When the reaction Al(OiPr)* + 2 F* → Al vacancy + AlF2(OiPr)(g) at a top Al atom (originally bonded to 3 F and 3 O) on fluorine-passivated α-Al2O3(0001) with 10.2 fluorine atoms per nm² (in a rebuilt form of the surface, 1.37 nm² cell) is calculated with HSE06-D3(BJ)//r²SCAN+rVV10 (remark: not checked against measurements; the surface has many rebuilt forms, and lower ones may exist), the desorption energy (E_des) of the etch product is 5.78 eV. When the aqueous conversion of [WO2(H3SiO4)2(OH)]⁻ (distorted trigonal bipyramidal, singlet, ligand bound by 2 O, protonated at O ×6) to [WO2(H3SiO4)2(OH)(H2O)]⁻ (octahedral, singlet, ligand bound by 2 O, protonated at O ×6) (balanced by liquid water; ligand, in any protonation state: silicate) is calculated with r²SCAN-D4/SMD//B3LYP-D4 with no outer waters (remark: not checked against measurements), the standard Gibbs free energy change at 25 °C is 8.9 kJ/mol. When gaseous Te(CF3)Cl (name: chloro(trifluoromethyl)tellurium) is calculated with binary-encounter-Bethe (BEB) theory on Hartree-Fock orbitals with an ωB97M-V threshold (remark: this method missed its lab check), the total electron-impact ionization cross section at the peak is 11.2 Å². When the band of the skeletal bend at CH bonded to two C, Pt and Ru (the lower in wavenumber of 2 such; one mode per cell) at the reacting site after the step Pt(MeCp)Me3 → C9H15Pt* + H* (Pt(MeCp)Me3 dissociates at a C-H bond of the ring's methyl) on bare Ru(0001) surface (1.0 nm² cell) is calculated with rev-vdW-DF2 (remark: such values missed their lab check in r2SCAN+rVV10; the product may have lower forms), the band position (harmonic approximation) is 453 cm⁻¹. When the gas-phase dissociative electron attachment e⁻ + CoCp(C2Me2)(CO) → CoCp(CO)⁻ + MeC≡CMe (C2Me2: 2-butyne) is calculated with B2GP-PLYP-D3(BJ)//ωB97X-D3(BJ) (remark: not checked against measurements; the double hybrid and the other functionals disagree), the minimum energy thermochemically required for the reaction at 0 K is 1.50 eV. When Ga-substituted ZnO in the zinc blende structure, 4.17% of cation sites, charge-balanced by empty cation sites (2.08% of cation sites) (stress-free, one quasi-random Zn45Ga2O48 cell) is calculated with PBEsol, the a is 4.546 angstrom. When an ordered monolayer of the thiol C11H24OS (R-SH → RS* + ½ H2, R = 11-hydroxyundecyl) on bare Ir(111) (4.49 molecules per nm², 2 per cell) is calculated with optB88-vdW on rev-vdW-DF2 geometries (remark: not checked against measurements; a thicker slab probably binds a little more strongly), the grafting energy per molecule from the vapour onto the ungrafted surface (favourable when negative) is -3.01 eV. When the reaction CHC(C)NH* → CHC(C)N* + H* on Co/Si-terminated CoSi2(110) is calculated with harmonic transition-state theory on RPBE//rev-vdW-DF2, the lg(k_fwd/s⁻¹) at 200 °C is 3.0, the lg(k_fwd/s⁻¹) at 300 °C is 4.8, the lg(k_fwd/s⁻¹) at 400 °C is 6.1 and the lg(k_rev/s⁻¹) at 300 °C, site-normalised, unit coverages is 5.4. When the reaction O-H* + CoCp2 → O-Co(C5H5)* + CpH (first ligand exchange) on hydroxylated monoclinic HfO2(-111) with 2.3 terminal and 2.3 bridging OH/nm² (1.31 nm² cell) is calculated with r²SCAN+rVV10, the zero-point energy correction to the activation energy from the adsorbed state is -0.15 eV, the zero-point vibrational contribution to the energy of the activated complex, relative to the separated reactants is -0.11 eV and the ZPE(adsorbed state before reaction) − ZPE(separated reactants) is 0.04 eV. When oxygen vacancy in 2:1:1 amorphous In-Ga-Zn oxide (In:Ga:Zn cation ratio) (171-atom sample no. 7) is calculated with HSE06 (relaxed in HSE06) + transition-state theory with r²SCAN prefactors (remark: a learned potential made the glass; not checked against measurements; corrected for the glass's own relaxation), the base-10 logarithm of the defect diffusivity in cm²/s at 400 °C, Fermi energy at the conduction band edge, with trapping at charge 0 is -10.5. We ran DD-PBE0 on HSE06 geometries on Si on C's site next to Si on C's site in 4H-SiC [P63mc] (4H polytype, charge +1, spin 1/2, on the hexagonal site of C and the hexagonal site of C, about Cs symmetry, nucleus: Si with 4 Si at 2.17 to 2.22 Å, part of the defect and with the most spin, mean of 2 alike) (remark: the isotropic part lacks core polarization) and found that its ²⁹Si isotropic hyperfine coupling constant is -26.2 MHz and its ²⁹Si dipolar hyperfine coupling T (A∥ = a_iso + 2T) is -26.8 MHz. When the aqueous oxidation of the Si-Si bond of SiHF2-SiH3 (a cluster model of silicon) by ClO⁻ (3 further explicit waters, etchant at 1 mol/L, multistep oxidation) is calculated with ωB97M-V/SMD//B3LYP-D4 (remark: this method missed its lab check; the change with temperature is unreliable; another path, with a much lower barrier, may be taken instead; a deeper minimum may come first, from which it would be higher; rough, as its top isn't a saddle; only the oxidant's O transfer was searched, and its Cl transfer may be much faster), the effective activation Gibbs energy at 80 °C (maximum rise above the lowest preceding minimum, reactants included) is 43.5 kJ/mol and the log10 k (Eyring, per bond, k in s⁻¹, 80 °C, 1 M etchant) is 6.4. We ran r2SCAN on substitutional F at the O site in a-InGaZnO with In:Ga:Zn = 1:4:1 (at an O site originally bonded to Ga at 1.80 Å, Ga at 1.81 Å, Ga at 2.03 Å) (remark: a learned potential made the glass; not checked against measurements; one site in one model) and found that its Fermi level, counted upwards from the conduction band minimum, at which the ion takes two electrons and parts into a neutral O vacancy and a distant ion (charge +1) is 0.08 eV. We ran PW6B95-D3(BJ)//ωB97X-D3(BJ) on the pre-reaction complex of the gas-phase protolysis Al(CH3)2Cl + HN(CH3)2 → Al(N(CH3)2)(CH3)Cl + CH4 (singlet) (remark: not checked against measurements) and found that its enthalpy change from the free reactants at 298 K is -130.5 kJ/mol. We ran HSE06 on an N vacancy with added 2 H near the interface of Al2O3 on Al0.25Ga0.75N(0001) (1.5 Å into the Al0.25Ga0.75N from interface 1, the Ga face, (0001), of Al0.25Ga0.75N against Al2O3) (remark: one site in one model; a metastable level; its depth differs with its charge; this method missed its lab check) and found that its ε(+3/+2) − E_VBM, Al0.25Ga0.75N is 2.63 eV and its ε(+2/+1) − E_VBM, Al0.25Ga0.75N is 1.67 eV. When an O vacancy near the SiO2/Si(001) interface (model 3) (4.2 Å into the amorphous SiO2 from interface 1, at a site bonded to 2 Si, Fermi level at the VBM of Si, against O2 molecules) is calculated with HSE06 (remark: one site in one model; not checked against measurements), the defect formation energy in charge state +2 is 8.76 eV, the defect formation energy in charge state +1 is 8.13 eV and the defect formation energy in charge state 0 is 5.37 eV. We ran RPBE on r²SCAN geometries on substitutional phosphorus on an tungsten site in a-W2N (mean over sites) (remark: not checked against measurements; a learned potential made the glass; some hops differ from the host atom's; sites were chosen for an easy hop of the host's atom) and found that its binding energy of the solute–V_W pair at neighbouring sites (positive = bound) is 0.21 eV. We ran HSE06 on substitutional Al on the Pb site (AlPb) in rock salt PbSe [Fm-3m] and found that its nearest-neighbour Al–Se distance, charge state +1 is 2.42 angstrom and its displacement of Al from the lattice site in charge state +1 is 0.66 angstrom. We ran HSE06 (partly with r²SCAN force constants) + T-matrix and Boltzmann transport on substitutional S on the O site (SO) in monoclinic Ga2O3 (threefold (two octahedral Ga neighbors) O site, charge +2, S relaxed off the site, no free-carrier scattering, 1e20 defects/cm³, averaged over directions) (remark: the same calculation in r2SCAN missed its lab check on dopants that give free carriers) and found that its LTC at 300 K with the defect modelled solely by its mass difference ΔM is 16.1 W/mK. When the Ar interstitial (Ar_i) in MgZnO2 [Pmc21] (an ordered alloy) is calculated with HSE06 (remark: the carriers may be the host's own; a lower state may be missing; this method missed its lab check), the minimum stable charge state is 0.00 e. We ran r²SCAN+rVV10 on an isolated W adatom on Al(111) with 25% Ru in the top layer (remark: the adatom is metastable, as it's lower once it enters or rearranges the surface; the adatom is partly embedded, or the surface buckles under it; probably depends on the cell's size; functionals disagree on its spin; the added element's arrangement is assumed) and found that its energy change on exchange with a surface atom is -2.392 eV. When the band of the rock of CH3 bonded to Si (mixed with the antisymmetric Si-C stretch of CH3 bonded to Si; the 3rd highest in wavenumber of 3 such; one mode per cell) at the reacting site before the step O-SiMe3* + WF6 → O-WF5* + SiMe3F (earlier: SiMe3(NMe2) binds at O-H and loses NMe2 as HNMe2) on OH-terminated α-cristobalite SiO2(101) with 4.9 single Si-OH groups per nm² (1.6 nm² cell) is calculated with PBEsol (remark: not checked against measurements; rough, from few k-points), the infrared intensity per cell, sum of the two in-plane polarizations is 12 km/mol. We ran rev-vdW-DF2//r²SCAN+rVV10 on the ligand transfer F* + SiCl2(CH3)2 → Cl* + SiFCl(CH3)2, which hands Cl to a top In atom (originally bonded to 3 O and 3 F) on fluorinated bixbyite In2O3(111) with 3.4 F/nm² (1.78 nm² cell) (remark: r2SCAN+rVV10 missed its lab check on barriers; a more strongly bound state lies off this path; the reagent may bind far more strongly at the surface's O) and found that its overall barrier including desorption (largest rise from any state to a later one) is 0.84 eV. We ran r2SCAN on a Zn atom (bonded to 4 O; to 5 O without the defect; 2.47 Å from the defect) at an O vacancy (charge +2; the missing O was bonded to 2 In and 2 Zn; nearest metals In at 2.4 Å, In at 2.5 Å, Zn at 2.5 Å, Zn at 2.9 Å and Zn at 2.9 Å) in non-crystalline In-Zn oxide of metal composition In:Zn = 1:3 (remark: not checked against measurements; a learned potential made the glass; without the cell's charged background, about 0.2 eV higher per unit of positive charge; with the core hole its sign may differ) and found that its initial-state Zn 1s core-level binding energy shift relative to the Zn average in the defect-free film is 0.21 eV and its defect-induced initial-state shift in the Zn 1s binding energy of the same atom is 0.22 eV. We ran LAK on r²SCAN geometries on an In atom (with a share of the trapped electrons; neighbours O at 2.09, 2.20 and 2.21 Å; nearest metal In at 2.80 Å; 2.71 Å from the defect) at interstitial H (charge -1; as a hydroxyl; nearest metals Ga at 2.3 Å, Ga at 2.6 Å, In at 2.7 Å, Ga at 2.8 Å and Ga at 3.1 Å) in non-crystalline In-Ga oxide of metal composition In:Ga = 1:5 (remark: such values missed their lab check, which had only other elements; a learned potential made the glass; metals trap two of the electrons, and in HSE06 such forms are almost never as stable as charge +1) and found that its QCC C_Q for In-115 is -318 MHz and its electric-field-gradient (EFG) asymmetry η is 0.28. When an O atom (bonded to H and O, and to Ga of the surface) of intact adsorbed H2O2 on bare In0.5Ga0.5As(110) surface (coverage 0.69 per nm²) is calculated with r²SCAN+rVV10 (remark: the alloy is an ordered stand-in; at best metastable, as a reacted form is lower), the length of the O–H bond is 0.99 angstrom, the r(O-O) is 1.45 angstrom, the adsorbate–surface O–Ga bond length is 2.15 angstrom and the vertical position with respect to the top non-H surface atom prior to adsorption is 1.0 angstrom. We ran B3LYP-D4/C-PCM on the fourth transition state in the aqueous cleavage of the Si-Si bond of SiF3-SiF3 (a cluster model of silicon) by OH⁻ (3 further explicit waters, etchant at 1 mol/L, associative path; at this point: Si-O forms and 2 H transfers) and found that its internuclear distance of the scissile Si–Si bond to the leaving group is 5.942 angstrom and its magnitude of the unstable-mode frequency is 618 cm⁻¹. We ran RPBE on interphase-boundary diffusion of F along coincidence-matched Rh(111)/Al-terminated α-Al2O3(0001) (matched at 3:1 surface cells, rotated by 30°, Al2O3 strained by -2.2% and -2.2%) (remark: the same calculation in r2SCAN missed its lab check; an idealized interface; the cell's two interfaces act on each other across the thin layer) and found that its diffusion activation energy along [-101], including any defect formation is 2.03 eV and its diffusion activation energy along [1-21], including any defect formation is 2.03 eV. When interstitial In (In_i) diffusion in W2N [I41/amd] is calculated with r2SCAN, the QTAIM charge of In in the ground-state configuration is -0.19 e, the magnetic moment of the indium atom in the minimum-energy configuration is 0 μ_B, the relaxation volume in the lowest-energy state is 30.8 Å^3, the closest In-W contact in the lowest-energy structure is 2.46 angstrom and the closest In-N contact in the lowest-energy structure is 2.79 angstrom. We ran PBEsol + non-self-consistent spin-orbit coupling on rescaled r²SCAN geometries on a freestanding 4.01 nm (110) film of RuAl [Pm-3m] (19 atomic layers, 300 K, current along [001]) (remark: not checked against measurements; a slightly lower magnetic state may exist) and found that its ballistic-limit G/W is 61.7 G₀/nm, its specific ballistic conductance G_b/A is 1.20 ×10¹⁵ S/m², its ratio of ballistic conductance per cross-sectional area to that of the bulk is 0.945 and its conductivity relative to bulk at the same constant relaxation time is 0.786. We ran PBEsol ΔSCF on r²SCAN+rVV10 geometries on a Cl atom (bonded to Si of the surface) of reacted ClF3 (split into Cl (on Si), 2 × F (on Si) and Cl2FSi (with Cl2Si from the slab, with no bond to the surface)) on Si(111) with a full monolayer of Cl, one bound to each top Si atom (coverage 0.87 per nm²) (remark: not checked against measurements; other products may be lower) and found that its shift in Cl 2p3/2 core ionisation energy relative to chlorine attached to 3 F in ClF3 gas is -8.22 eV. We ran PBEsol on r²SCAN geometries on substitutional Ca on the Mo site (CaMo) in MoSi2 [I4/mmm] (rich limits set by the pure elements or spontaneous vacancies, ignoring other compounds) (remark: not checked against measurements; may not be converged with the cell's size) and found that its dissolution energy of Ca from bulk Ca (Mo-rich) is 4.36 eV and its dissolution energy of Ca from bulk Ca (Si-rich) is 2.56 eV.